DFT results

## wurtzite ZnS (P6_3mc)
r2SCAN+D3(BJ)-ATM results
static relative permittivity: 8.3
experimental value: ZnS (phase not stated): static permittivity 8.32 (298 K, component 11, clamped, at 10 kHz)

## trigonal ordered ZnS0.5Se0.5 (P3m1)
DFT-LDA results
static relative permittivity: 9.2

## rock-salt CsF
PBE+D3(BJ) results
static relative permittivity: 9.7
experimental value: static permittivity 8.22 (NaCl structure, 350 K)

## Al4PSbAs2 (I-4)
DFT (PBEsol) results
remark: doubtful
static relative permittivity: 12.0

## Mg3NH3 (Pm-3m)
DFT (PBEsol) results
static relative permittivity: 12.2

## aluminum nitride (AlN)
DFT-LDA results
static relative permittivity: 8.5
experimental value: static permittivity 8.8 (wurtzite)

## orthorhombic hafnium tin oxide (HfSn3O8) (C222)
DFT (PBEsol) results
static relative permittivity: 10.2

## ZrO2 (P42/nmc)
DFT (PBE) results
static relative permittivity: 92.0
experimental value: static permittivity 26 (tetragonal, ceramic, 298 K, at 100 kHz)

## cubic ordered Cd0.75Zn0.25S (P-43m), (001) in-plane biaxial strain of +1%
DFT (r2SCAN) results
static relative permittivity: 9.1

## monoclinic scandium gallium yttrium nitride (ScGa2Y3N6) (Cm)
DFT (PBEsol) results
static relative permittivity: 14.9

## trigonal AlBN2 (P3m1), uniaxial strain ε = +1.2% along [0001]
DFT (PBEsol) results
static relative permittivity: 10.3

## tetragonal gold tungsten sulfide (Au2WS4) (P-42m), +3% uniaxial deformation along [110], cell otherwise fixed
PBE+D3(BJ) results
remark: doubtful
static relative permittivity: 7.5